open-framework Si (Si24) (space group Cmcm), +1.6% uniaxial strain along [001] / GFN1-xTB (tight binding) (remark: doubtful: the result may have an error that comes from the set-up or the analysis) / electron effective mass 0.41 mₑ; vs observed: unstrained Si (phase not stated): electron mass = 0.19 m_e (light electrons (smaller of two masses))
tetragonal VCo (space group No. 129) / AM05 (remark: doubtful: it includes the strain energy of another functional's geometry) / enthalpy of formation -0.09 eV/atom
tetragonal BaLaTi2O6 (space group No. 123), at 5 GPa / r2SCAN / average volume per atom 12.2 Å^3/atom
rhombohedral Al3SbO7 (space group No. 160) / PBEsol / enthalpy of formation -2.39 eV/atom
orthorhombic FeCoB2 (space group No. 38), +3% biaxial strain in the (100) plane / optB86b-vdW / electronic DOS in a window of about ±0.2 eV centered on the Fermi energy 0.643 states/eV per atom / mean carrier speed at the Fermi energy 2.130 10⁵ m/s / spin polarization near EF -28.71 % / maximum local spin moment 1.029 μB
tetragonal Ag2FeCuP2O8 (space group No. 81) / PET-OMat-S (machine-learned potential) (remark: doubtful: it relaxed to a cell whose proportions differ from the given one's by over 8%; without LO-TO splitting) / top zone-centre optical mode 965 cm⁻¹
cubic Cs2KVBr6 (space group No. 225) / TM / spin polarization near EF 100 % / maximum local spin moment 1.879 μB
cubic Hf6SnSi (space group No. 200), on the lattice of Hf6WSi / HSE06 / electronic DOS in a window of about ±0.2 eV centered on the Fermi energy 0.911 states/eV per atom / Voigt–Reuss–Hill shear modulus 51.24 GPa / VRH Young's modulus 135.7 GPa / stiffness matrix element C11 251.6 GPa / stiffness matrix element C12 66.70 GPa / stiffness matrix element C44 33.76 GPa